Computed values

Task: estimate the DFT-r2SCAN result for UAs2 [Pnma].
Answer: magnetic moment per atom 0.68 μB/atom

Q: What does DFT-r2SCAN give for TlV2NSe2 [P4/mmm]?
A: The magnetic moment per atom is 0.00 μB/atom.

Task: estimate the r2SCAN+rVV10 result for RbAgAc2Se4 (rubidium silver actinium selenide) [R-3m].
Answer: magnetic moment per atom 0.00 μB/atom

Q: What does r2SCAN+U+rVV10 give for Sr2Co2O5 (strontium cobalt oxide) [Ima2] (remark: the magnetic order is undecided)?
A: The magnetic moment per atom is 0.18 μB/atom.

Q: What does PBE+U give for NaMnAsPO7 [P1]?
A: The magnetic moment per atom is 0.00 μB/atom.

Q: What does DFT-r2SCAN give for RhSbTe [P213]?
A: The magnetic moment per atom is 0.00 μB/atom.

Task: estimate the r2SCAN+U+rVV10 result for titanium(III) oxide [Immm].
Answer: magnetic moment per atom 0.00 μB/atom

Q: What does DFT-r2SCAN give for Be2NbN3 (beryllium niobium nitride) [P-3m1]?
A: The magnetic moment per atom is 0.00 μB/atom.

Task: estimate the r2SCAN+rVV10 result for LiCuSc2Se4 [C2/m].
Answer: magnetic moment per atom 0.00 μB/atom

Task: estimate the DFT-r2SCAN result for Rb2KBF6 [Fm-3m].
Answer: magnetic moment per atom 0.00 μB/atom

Q: What does DFT-r2SCAN give for TlCu(CN)2 [P4/mmm]?
A: The magnetic moment per atom is 0.00 μB/atom.

Q: What does DFT-r2SCAN give for PbThO3 (lead thorium oxide) [P4/nmm]?
A: The magnetic moment per atom is 0.00 μB/atom.

Task: estimate the DFT-r2SCAN result for TeO2 [Pc].
Answer: magnetic moment per atom 0.00 μB/atom

Task: estimate the r2SCAN+rVV10 result for Pb4O(BO3)(PO4) [P21/c].
Answer: magnetic moment per atom 0.00 μB/atom

Task: estimate the PBE0 result for Na2Sr2NCl3 [R-3m].
Answer: magnetic moment per atom 0.00 μB/atom

Q: What does DFT-r2SCAN give for Ba2TaO3(BO3) [Cc]?
A: The magnetic moment per atom is 0.00 μB/atom.